First-principles data

Formula  Symmetry  Theory  Thermoelectric power of the undoped crystal at 900 K [μV/K]
monoclinic SrYAgS3  #12  HSE06 + spin-orbit coupling  -257